With hybrid DFT (HSE06), we obtain for interstitial O at the interface between SiO2 and Si0.75Ge0.25(110) strained to the Si lattice (3.3 Å from interface 1 in a-SiO2, bonded to 2 Si for q = 0 and to 2 Si for q = -2) (remark: one site in one model; one charge is only metastable; its rebonding leaves an atom further out short of a bond; not converged with the cell's size; this method missed its lab check) a transition level above valence band of Si0.75Ge0.25 (-1/-2) of 0.98 eV, a transition level below conduction band of Si0.75Ge0.25 (-1/-2) of -0.09 eV, a transition level above valence band of amorphous SiO2 (-1/-2) of 4.80 eV and a transition level below conduction band of amorphous SiO2 (-1/-2) of 2.67 eV.